## Ta2CrMn2Co (C2/m)
DFT-PBEsol results
average distance between Mn and its 6 nearest neighbours: 2.375 Å
average distance between Co and its 6 nearest neighbours: 2.425 Å